Calculated properties

With HSE06 on r2SCAN+rVV10 geometries, we obtain for Ca-doped wurtzite ZnO with Ca on 25% of cation sites ((0001) film at +3% biaxial strain, one quasi-random Zn36Ca12O48 cell) (remark: this method missed its lab check) a computed band gap (counting any defect levels) of 3.1 eV.
Calculations on C on O's site next to Sn on Hf's site in monoclinic HfO2 in P21/c (charge -1, spin 1/2, on the O site with 4 Hf at a mean 2.20 Å, about C1 symmetry, nucleus: Sn with 5 O at 2.05 to 2.34 Å and 1 C at 2.06 Å, part of the defect, 2.06 Å from the atom with the most spin) with DD-PBE0 on HSE06 geometries (remark: this charge is never the stable one) yield a N↑ − N↓ in the atom's Voronoi cell of -0.005 electrons.
Calculations on the aqueous cleavage of the Si-N bond of Si(NH2)3-NHSi(CH3)3 (a cluster model of SiCN) by water (helped by H3PO4) (3 further explicit waters, etchant at 1 mol/L, associative path) with r2SCAN-D4/SMD//B3LYP-D4 (remark: this method missed its lab check) yield a Gibbs free energy of the first transition state (Si-O bond formation) relative to the separated reactants at 25 °C of -3.9 kJ/mol, a TS2 free energy vs. free reactants (2 H transfers, 25 °C) of -22.1 kJ/mol and a Gibbs free energy change from the separated reactants to the second intermediate, an adduct, at 25 °C of -64.4 kJ/mol.
With HSE06 on r2SCAN geometries, we obtain for an extra Ni atom in amorphous Ta2O5 (charge +3, Fermi level at mid-gap, mean over cells' lowest sites) (remark: not checked against measurements; a learned potential made the glass) a solution energy relative to a free Ni atom of -3.49 eV.
Calculations on the Mg-decorated Σ13(510)/[001] STGB in bcc-Mo (substituting for Mo, 3.95 solute atoms per nm²) with DFT-r2SCAN yield a shortest Mg-Mo contact of 3.00 Å, a smallest distance between two Mg atoms of 3.15 Å, a net Bader charge of the Mg solute atom of 1.53 e and a Δδn (normal expansion, relative to clean GB) of 0.19 Å.
With DFT-r2SCAN, we obtain for a Ga atom (neighbours O at 1.85, 1.86 and 1.88 Å; H at 1.59 Å; nearest metal Ga at 3.04 Å; 1.59 Å from the defect) at an O vacancy with one H 2.7 Å away (charge 0; as H on metal; the missing O was bonded to 2 In and 2 Ga; the metals nearest to the vacant site are In at 1.9 Å, Ga at 2.1 Å, In at 2.2 Å, Ga at 2.5 Å and Ga at 3.6 Å) in amorphous ternary oxide containing indium and gallium in a mole ratio of 2 to 1 (remark: a learned potential made the glass; this form is never the stable one in HSE06) a s contribution to the local spin moment in the PAW sphere of 0.003 electrons, an α minus β p-electron population in the atom's PAW sphere of 0.013 electrons and a local d spin magnetization in the PAW sphere of 0.004 electrons.
With PBEsol at r2SCAN's lattice, we obtain for an In–Si defect pair (In_Ga–Si_Ga) in hexagonal GaN (charge +1, C1 symmetry, local vibrational mode: the 2nd highest of 7, mainly a stretch of N-Si) a wave number within the harmonic approximation of 772 cm⁻¹.
With r2SCAN+rVV10 + SOC, we obtain for an adatom of H on free-standing monolayer ZrNCl (β) (remark: depends on the cell's size; a carrier spreads over the cell; the same atoms are lower as another defect; such values missed their lab check) a (0/+) CTL above the VBM of 1.85 eV, a (0/+) CTL below the CBM of 0.34 eV, a defect level ε(+1/0) with respect to the vacuum level of -5.09 eV, a (-/0) CTL above the VBM of 2.58 eV, a (-/0) CTL below the CBM of -0.39 eV and a defect level ε(0/-1) with respect to the vacuum level of -4.36 eV.
With HSE06 ΔSCF on r2SCAN geometries, we obtain for a Ca–F defect pair (Ca_Al–F_O) in α-Al2O3 in R-3c, No. 167 (charge 0, atom: Ca with 5 O at 2.06 to 2.28 Å and 1 F at 2.09 Å, part of the defect) (remark: such values missed their lab check, which had only other elements) a Ca 2p BE shift referenced to the calcium-on-aluminum defect with charge -1 of 0.99 eV.
With RPBE//r2SCAN+rVV10, we obtain for the reaction O-SiH3* + tBuOH → O-SiH2(OtBu)* + H2 (co-reactant's ligand exchange; following O-H* + SiH3(NiPr2) → O-SiH3* + HNiPr2; the grafted Si is bonded to one O of the surface) on OH-terminated α-cristobalite SiO2(101) with 4.9 OH nm⁻² as single silanols (1.63 nm² cell) (remark: not checked against measurements) an adsorption energy E_ads of the reactant (negative = exothermic) of -0.34 eV, a final-state energy with the by-product desorbed, referenced to the isolated reactants of -0.61 eV, an energy of reaction with all products still adsorbed, relative to the isolated reactants of -0.60 eV and an energy required to desorb the gaseous product of -0.01 eV.
With r2SCAN+rVV10, we obtain for GaInSe3 monolayer, α-In2Se3 structure, selenium-gallium-selenium-indium-selenium from the bottom (the polar form is the one with its fourfold metal below, in a form with sixfold metals and the middle anion centred (AbCaB), on the polar form's lattice) (remark: not checked against measurements) an energy relative to the polar phase of 529.53 meV per 5-atom cell.
With r2SCAN with HSE06 band edges, we obtain for Er at the Mg position in ordered Mg0.125Zn0.875Se in F-43m, No. 216 (an ordered alloy) (remark: this method missed its lab check) a most positive stable charge state of 1 e and a lowest thermodynamically stable charge state of 0.00 e.
Calculations on TaCl5/fluorinated m-ZrO2(-111) (18.0 F nm⁻²) (coverage 0.75 per nm², intact) with r2SCAN+rVV10 (remark: the surface is metastable, as it has a lower form; a bond of the surface opens) yield a net Bader charge of the adsorbate of 0.10 e and a vacuum energy level shift on adsorption of -0.38 eV.
Calculations on a Ga atom (bonded to 5 O at 1.86 to 2.04 Å) (the lower in coupling of 2 such) in amorphous In-Ga-Zn oxide (In:Ga:Zn = 1:4:1) (defect-free, quenched sample 4) with LAK on r2SCAN geometries (remark: such values missed their lab check; a learned potential made the glass) yield a NQCC C_Q for Ga-71 of -20.4 MHz.
With RPBE on r2SCAN geometries, we obtain for Cd impurity in Os-Al compound OsAl in Pm-3m, No. 221 (rich limits set by the pure elements or spontaneous vacancies, ignoring other compounds) (remark: the same calculation in r2SCAN missed its lab check; this route is in doubt) an Os-rich equilibrium activation enthalpy of diffusion via V_Os, with its most stable site as the zero of energy of 3.86 eV, an Os-rich equilibrium activation enthalpy of diffusion via V_Al, with its most stable site as the zero of energy of 6.54 eV, an Al-rich equilibrium activation enthalpy of diffusion via V_Os, with its most stable site as the zero of energy of 3.14 eV and an Al-rich equilibrium activation enthalpy of diffusion via V_Al, with its most stable site as the zero of energy of 8.72 eV.
Calculations on gaseous Sc(OH)(OiPr)2 (name: hydroxodiisopropoxoscandium) with binary-encounter-Bethe (BEB) theory on G0W0 levels//ωB97X-D3(BJ) (remark: not checked against measurements) yield a maximum total ionisation cross section by electron impact of 27.4 Å² and an electron energy at the ionization cross section maximum of 78 eV.
With DFT-HSE06, we obtain for B on S's site in zinc-blende ZnS in F-43m (remark: this charge state isn't settled) a shortest B–S bond length, q = +3 of 1.85 Å, an off-centre displacement of the B atom at charge +3 of 2.30 Å, a shortest B–Zn bond length, q = 0 of 2.21 Å, an off-centre displacement of the B atom at charge 0 of 0.01 Å, a shortest B–Zn bond length, q = -1 of 2.05 Å and an off-centre displacement of the B atom at charge -1 of 0.09 Å.
With RPBE//rev-vdW-DF2, we obtain for SiBr2Cl* → SiBr2* + Cl* on Si-terminated HfSi(210) (b < c < a) (remark: not checked against measurements) a reaction energy at infinite separation of the adsorbed species of -0.31 eV.
Calculations on Sn migration in bulk fcc Rh with DFT-r2SCAN (remark: this method missed its lab check) yield an Em(Sn_Rh–V_Rh) of 1.92 eV.
With harmonic transition-state theory on optB88-vdW//rev-vdW-DF2, we obtain for the reaction NH3* + I* → NH2* + HI* on Al-terminated Ni2Al3(10-11) (remark: the same calculation in rev-vdW-DF2 missed its lab check on barriers; the path's real top is probably higher; only an estimate, as no saddle converged) a log10 k_fwd (s⁻¹ per site, unit coverages) at 200 °C of -5.5, a log10 k_fwd (s⁻¹ per site, unit coverages) at 300 °C of -2.1, a log10 k_fwd (s⁻¹ per site, unit coverages) at 400 °C of 0.2 and a log10(k_rev/s⁻¹) at 300 °C, per site at unit coverages of 7.9.
Calculations on thermal ALD of MoSi2 on Si-terminated hexagonal MoSi2(10-11) from MoCl4, then Si3H8 (doses: 10 Pa for 2 s then 100 Pa for 10 s, with 5 s purges) with a mean-field microkinetic model on optB88-vdW//rev-vdW-DF2 (worse than guessing on published processes) (remark: this model missed its lab check; some by-products' volatility is assumed; saturation is unsure, as dense layers rebuild the surface; a dose's limit may be the assumed depth at some temperatures) yield a T_min of the ALD window (scan range 50–400 °C) of 175 °C and an atomic layer deposition window, upper temperature (scanned 50–400 °C) of 400 °C.
With RPBE on r2SCAN geometries, we obtain for dissolved K in RuSi in Pm-3m (rich limits set by the pure elements or spontaneous vacancies, ignoring other compounds) (remark: the same calculation in r2SCAN missed its lab check; may not be converged with the cell's size; this route is in doubt) a Ru-rich equilibrium activation enthalpy of diffusion via V_Ru, with its most stable site as the zero of energy of 6.02 eV, a Ru-rich equilibrium activation enthalpy of diffusion via V_Si, with its most stable site as the zero of energy of 1.80 eV, a Si-rich equilibrium activation enthalpy of diffusion via V_Ru, with its most stable site as the zero of energy of 4.61 eV and a Si-rich equilibrium activation enthalpy of diffusion via V_Si, with its most stable site as the zero of energy of 2.27 eV.
With DD-RSH-CAM, we obtain for Ce at the Sn position in zinc tin oxide (Zn2SnO4) in P4_122, No. 91 (remark: this charge state isn't settled) a shortest Ce–O bond length, q = +2 of 2.13 Å, an off-centre displacement of the Ce atom at charge +2 of 0.25 Å, a shortest Ce–O bond length, q = 0 of 2.12 Å and an off-centre displacement of the Ce atom at charge 0 of 0.13 Å.
Calculations on Ge on La's site next to Hf on La's site in hexagonal La2O3 in P-3m1 (charge +2, atom: O with 1 Ge at 1.81 Å, 1 Hf at 2.17 Å and 2 La at 2.56 to 2.57 Å, 1.8 Å from the defect) with PBEsol ΔSCF on r2SCAN geometries (remark: such values missed their lab check) yield an O 1s BE shift referenced to the same crystallographic site in the pristine host of 1.41 eV and an O 1s core-level binding energy shift relative to the average over O sites in the perfect crystal of 1.54 eV.